DFT results

- Au₂AsP₂ (space group C2/m): r²SCAN formation enthalpy -0.16 eV per atom
- KSr2USe5 (space group Immm): r²SCAN+rVV10 effective mass of electrons 5.40 mₑ
- Sn₂Se₃ (tin sesquiselenide) (space group Pnma): r²SCAN E_g (r2SCAN, no SOC) 0.37 eV
- Sr₆Pd₅O₁₅ (space group C2): r²SCAN shifted to the HSE06 gap calculated energy difference ΔE (absorption onset minus band gap) 0.09 eV, E_onset (direct absorption, α = 10/μm) 3.23 eV, coefficient of direct absorption for 589 nm light 0.00 per μm, ideal solar conversion efficiency of a 0.5 micron thick PV cell without phonon-assisted absorption 9.6 %
- Y₆AuS₅ (space group C2/m): r²SCAN CIE 1976 lightness 80, a* 0.00, CIELAB b* 15, chroma C* 15
- CoSeCl (space group P3m1): r²SCAN+rVV10 effective mass of electrons 1.30 mₑ
- Ba2Cd3Bi4 (space group Cmce): r²SCAN+rVV10 Bi 6p orbital occupancy per atom 4.3, normalized first moment of the occupied Bi 6p projected density of states about E_F -2.00 eV
- CuTi₂S₄ (space group R3̄m): r²SCAN + spin-orbit coupling magnetocrystalline anisotropy energy per unit volume 0.020 MJ/m³, magnetocrystalline anisotropy (MCA) 0.0088 meV per magnetic atom, spin-only magnetisation 0.09 T
- Sm2Rh3Ge (space group R-3m): r²SCAN formation enthalpy -0.91 eV per atom
- SrAgIn₂Sn (space group I4mm): r²SCAN calculated energy band gap 0.00 eV
- La₂SiO₄I₂ (space group P1̄): r²SCAN+rVV10 calculated energy band gap 3.66 eV
- Ti₂Ni₄Ga₃ (space group C2/m): r²SCAN Ti 3d orbital occupancy per atom 2.9, normalized first moment of the occupied Ti 3d projected density of states about E_F -2.37 eV, Ni 3d orbital occupancy per atom 8.9, normalized first moment of the occupied Ni 3d projected density of states about E_F -2.30 eV, Ga 4s orbital occupancy per atom 1.2, normalized first moment of the occupied Ga 4s projected density of states about E_F -7.62 eV